When AsTe in I4/mmm is calculated with DFT-LDA, the min. optical phonon freq. at Γ (imag. as negative) is 81.47 cm^-1.

We ran r2SCAN meta-GGA on CsTlGeCl5Br in Imm2 and found that its min. optical phonon freq. at Γ (imag. as negative) is 12.27 cm^-1, its direction-averaged optical dielectric constant is 3.296 and its n_∞ (orientational average) is 1.815.

We ran DFT (PBEsol) on Ta2NiIrPt2Zn2 in C222 ((001) plane strained biaxially by -0.8%) and found that its min. optical phonon freq. at Γ (imag. as negative) is 71.19 cm^-1.

When Cd3ZnSTe3 in R3m is calculated with PET-OMAD-S (machine-learned potential), the min. optical phonon freq. at Γ (imag. as negative) is 25.37 cm^-1, the directionally averaged lattice thermal conductivity κ_L at 300 K is 4.135 W/(m K), the phonon thermal conductivity κ_ph in the plane normal to c at 300 K is 4.499 W/(m K) and the mean κ_lat of the monoisotopic crystal at T = 300 K is 4.206 W/(m K).

When Y3PdMg2 in P4/mmm is calculated with r2SCAN meta-GGA, the min. optical phonon freq. at Γ (imag. as negative) is 66.65 cm^-1.

When SrCu2Sn2 in C2/m (+1% uniaxial strain along [001]) is calculated with PET-MAD-S 1.6 (machine-learned potential), the min. optical phonon freq. at Γ (imag. as negative) is 77.88 cm^-1.

We ran DFT (PBEsol) on LaRhBiO6 in P312 and found that its min. optical phonon freq. at Γ (imag. as negative) is 94.89 cm^-1.

When Mg4ZnSe5 in I-4m2 is calculated with DFT (PBEsol), the min. optical phonon freq. at Γ (imag. as negative) is 45.43 cm^-1, the direction-averaged optical dielectric constant is 5.204, the n_∞ (orientational average) is 2.281 and the extraordinary minus ordinary refractive index is -0.028.

We ran BEEF-vdW on InNbO4 (indium niobate) in F-43m and found that its min. optical phonon freq. at Γ (imag. as negative) is -33.26 cm^-1.

We ran r2SCAN meta-GGA on BaB2SiTe6 in P1 and found that its min. optical phonon freq. at Γ (imag. as negative) is 45.15 cm^-1.

When Ir5RhSi4 in C2/m ((001) plane strained biaxially by +3.6%) is calculated with DFT (PBEsol), the min. optical phonon freq. at Γ (imag. as negative) is 60.50 cm^-1.

When IrRhPt10 in I4/mmm (+3% (001) biaxial strain, out-of-plane dimension fixed) is calculated with PET-OMAD-S (machine-learned potential), the min. optical phonon freq. at Γ (imag. as negative) is 45.55 cm^-1.

When SrMoF6 in P312 is calculated with DFT (PBEsol) (remark: doubtful: two programs disagree under PBEsol), the min. optical phonon freq. at Γ (imag. as negative) is -40.79 cm^-1.

When GaAl3P3N in Amm2 is calculated with DFT (PBEsol), the min. optical phonon freq. at Γ (imag. as negative) is 80.19 cm^-1.

When BaSeSO6 in R3 (+1.6% biaxial strain in the (0001) plane, other dimensions held) is calculated with r2SCAN+D3(BJ), the min. optical phonon freq. at Γ (imag. as negative) is 21.23 cm^-1.

We ran PBEsol+D3(BJ) on AgSnSb in F-43m ([001] axis strained by +2.25%, remaining dimensions unchanged) and found that its min. optical phonon freq. at Γ (imag. as negative) is 71.05 cm^-1.

When Li2MgPbSe3S in P1 is calculated with PET-OMAD-S (machine-learned potential), the min. optical phonon freq. at Γ (imag. as negative) is 58.38 cm^-1.

When Pd2Ga3 in P-3m1 is calculated with HSE06 hybrid DFT, the min. optical phonon freq. at Γ (imag. as negative) is 96.84 cm^-1.

We ran HSE06 hybrid DFT on ScLiZnAl in F-43m and found that its min. optical phonon freq. at Γ (imag. as negative) is 198.7 cm^-1.

We ran r2SCAN meta-GGA on Li2SrSiS4 in I-42m and found that its min. optical phonon freq. at Γ (imag. as negative) is 112.8 cm^-1, its direction-averaged optical dielectric constant is 4.301, its n_∞ (orientational average) is 2.074 and its extraordinary minus ordinary refractive index is 0.000.

We ran DFT (PBEsol) on GaAlP2 in P-4m2 (at 3 GPa) and found that its min. optical phonon freq. at Γ (imag. as negative) is 109.5 cm^-1, its directionally averaged lattice thermal conductivity κ_L at 300 K is 50.12 W/(m K), its phonon thermal conductivity κ_ph in the plane normal to c at 300 K is 52.81 W/(m K), its κ_L along the c axis at 300 K is 44.72 W/(m K) and its mean κ_lat of the monoisotopic crystal at T = 300 K is 51.21 W/(m K).

We ran r2SCAN meta-GGA on ordered In0.25Ga0.75P0.75Sb0.25 in R3m ((0001) plane strained biaxially by -0.5%) and found that its min. optical phonon freq. at Γ (imag. as negative) is 45.55 cm^-1.

When CaF2 (calcium fluoride) in Fm-3m (+1.12% shear deformation between [110] and [001]) is calculated with SevenNet-l3i5 (machine-learned potential), the min. optical phonon freq. at Γ (imag. as negative) is 211.3 cm^-1.

When Zn5S3SeTe in R3m (-1.5% biaxial strain in the (10-10) plane) is calculated with Stillinger-Weber (force field), the min. optical phonon freq. at Γ (imag. as negative) is 49.66 cm^-1.